Calculated properties

A surface N atom (bonded to 2 Si, and to Zr of the adsorbate; level with the adsorbate-free surface's top heavy atom; one of 2 alike) beside reacted ZrCl4 (split into Cl2Zr (on N and Si) and 2 × Cl (on Si)) on pristine (101̄0) facet of β-phase Si₃N₄ (0.76 nm⁻² coverage) was studied in r²SCAN on r²SCAN+rVV10 geometries (remark: other products may be lower), where its N Bader charge (ground state) equals -2.02 e and its Bader charge of N with the core hole (hole charge included) equals -1.59 e.